DFT-PBEsol predicts that Sc3AlO (#65) has a θ_D^el of 563.4 K. PET-OMat-S (machine-learned potential) gives CaCu2 (#74) a Hill shear modulus of 25.34 GPa, a Young's modulus (Voigt–Reuss–Hill average) of 66.27 GPa, a polycrystalline Poisson's ratio ν (Hill average) of 0.307, an isotropic aggregate V_P of 4.274 km/s, a shear sound speed (polycrystalline) of 2.254 km/s and a θ_D^el of 283.4 K.